Computed values

MnPbBr₄ (space group P2/m), atomically thin sheet, 1 layer
functional: DFT (LDA)
magnetic moment per atom: 0.8 μ_B/atom

Nb₂PtS₆ (space group C2/m), atomically thin sheet, 1 layer
functional: DFT (LDA)
calculated band gap: 0.0 eV

CoMnGe (space group P6̄2m)
functional: MACE-MPA-0 (machine-learned potential)
remark: without LO-TO splitting
highest-frequency Γ mode without LO–TO splitting: 297 cm^-1

Ga₂PdPtCa (space group I4̄m2)
functional: SCAN+rVV10
N(E) within ~0.4 eV of EF: 0.432 states/eV per atom

ordered In₀.₅Ga₀.₅P (space group P3m1), (112̄0) surface plane, 4.0 Å film
functional: PET-OMat-S (machine-learned potential)
surface energy γ: 0.4 J m⁻²

FePdNi4 (space group C2/m), (110) surface, 6.4 Å film
functional: PBEsol+SOC
work function: 4.9 eV

Au₄Ti (space group I4/m)
functional: DFT-r2SCAN
remark: doubtful: the average over energy may be far from the value at the Fermi level itself, and can even change the other way
N(E) within ~0.4 eV of EF: 0.712 states/eV per atom

RbSnCl3 (space group P21/m)
functional: DFT-PBEsol
cell volume per atom: 32 Å3/atom

In₄NP₂As (space group Pmm2), neutral point defect Hᵢ, 32-atom cell, from the pure elements
functional: PET-OMat-S (machine-learned potential)
defect formation energy: 0.0 eV

Zn3V2O8 (space group Cmce), Hg substituting for Zn (site 2 of 2), 1 in 6
functional: DFT-PBEsol
energy of substitution: 2.9 eV

Be₄NaAs₃ (space group R3̄m), neutral point defect Oᵢ, 32-atom cell
functional: DFT-r2SCAN
calculated largest gap near EF: 0.968 eV
calculated highest occupied to lowest unoccupied eigenvalue gap: 0.968 eV

AlGaBAs₃ (space group Cm)
functional: DFT-PBEsol
B0: 86 GPa